formula; case; theory; remark; log10 of the uptake rate on oxidised Mo over that on Si3N4 (150 °C)
amorphous MoO3 with 4.1 OH per nm² (a model of molybdenum's native oxide) versus amorphous Si3N4 with 4.3 NH2 and 4.3 NH per nm²; initial uptake of bis(acetylacetonato)dioxomolybdenum with no inhibitor, precursor at 10 Pa; transition-state theory on r²SCAN+rVV10 (no better than guessing on published processes); "this method missed its lab check on sticking probabilities; first steps on ideal surfaces, not a film's selectivity; one patch of a glass that a learned potential made; the slab has a lower form; this approach missed its lab check on selectivity; uptake on Si3N4 may be too low; uptake on oxidised Mo is rough"; 1.2